CaGaGeH (space group P3m1), neutral H vacancy, 36-atom cell, from the pure elements by PET-OMAD-S+D3(BJ) (machine-learned potential) → energy of formation 0.47 eV
Ga5P2As3 (space group Cm), neutral As vacancy (site 1 of 2), 30-atom cell, from the pure elements by r2SCAN → energy of formation 3.81 eV
rhombohedral AlVC2 (space group No. 160), neutral native aluminum interstitial, 28-atom supercell, referenced to the pure elements by PBEsol → energy of formation 0.30 eV
TlAlSSe (space group R3m), neutral Tl-on-Al antisite, 28-atom cell, from the pure elements by SevenNet-0 (machine-learned potential) → energy of formation 2.52 eV